Computed values

1. the gas-phase dissociative ionization e⁻ + Ti(OiPr)2 → Ti(OiPr)⁺ + OiPr + 2 e⁻: ωB97M-V//ωB97X-D3(BJ) (remark: not checked against measurements) 0 K thermochemical limit for the reaction 10.88 eV
2. the gas-phase ion-pair formation e⁻ + InMe2Et → InMe2⁺ + C2H5⁻ + e⁻: CCSD(T)//ωB97X-D3(BJ) (remark: not checked against measurements) 0 K thermochemical limit for the reaction 8.59 eV
3. gas-phase electron-impact dissociative ionization ZrF₃Cl + e⁻ → Cl⁺ + ZrF₃ + 2e⁻: r2SCAN-D4//ωB97X-D3(BJ) (remark: not checked against measurements) 0 K thermochemical limit for the reaction 18.15 eV
4. dissociative electron attachment to gas-phase CBrI₃ yielding CBrI₂⁻ + I: CCSD(T)//ωB97X-D3(BJ) (remark: not checked against measurements) 0 K thermochemical limit for the reaction -0.86 eV
5. gas-phase dissociative electron attachment e⁻ + Sc(OMe)3 → Sc(OMe)2⁻ + OCH3: r2SCAN-D4//ωB97X-D3(BJ) (remark: not checked against measurements) 0 K thermochemical limit for the reaction 4.19 eV
6. the gas-phase dissociative ionization e⁻ + MoBr(CO)3 → Mo(CO)3⁺ + Br + 2 e⁻: PBE0-D3(BJ)//ωB97X-D3(BJ) (remark: not checked against measurements) 0 K thermochemical limit for the reaction 11.13 eV
7. F⁻ formation from gaseous AsF₅ by electron-induced ion-pair dissociation, leaving AsF₄⁺: PBE0-D3(BJ)//ωB97X-D3(BJ) (remark: not checked against measurements) 0 K thermochemical limit for the reaction 10.42 eV
8. gas-phase dissociative electron attachment e⁻ + ReO2(NMe2) → ReO2⁻ + NMe2: r2SCAN-D4//ωB97X-D3(BJ) (remark: not checked against measurements) 0 K thermochemical limit for the reaction 2.06 eV
9. the gas-phase dissociative electron attachment e⁻ + ZrCl2(OMe)2 → ZrCl2(OMe) + OCH3⁻: r2SCAN-D4//ωB97X-D3(BJ) (remark: not checked against measurements) 0 K thermochemical limit for the reaction 3.35 eV
10. MoHF₄ + F⁻ channel of DEA to gaseous MoHF₅: B2GP-PLYP-D3(BJ)//ωB97X-D3(BJ) (remark: not checked against measurements) 0 K thermochemical limit for the reaction 0.04 eV
11. gas-phase electron-impact dissociative ionization Zr(OH) + e⁻ → Zr⁺ + OH + 2e⁻: r2SCAN-D4//ωB97X-D3(BJ) (remark: not checked against measurements; an atom's spin-orbit lowering may be too small) 0 K thermochemical limit for the reaction 11.54 eV
12. gas-phase dissociative electron attachment e⁻ + GeH3(tBu) → GeH2(tBu)⁻ + H: CCSD(T)//ωB97X-D3(BJ) (remark: not checked against measurements) 0 K thermochemical limit for the reaction 2.02 eV